AgAlCd2S4 (No. 31) / r²SCAN / magnetic moment 0.00 μB/atom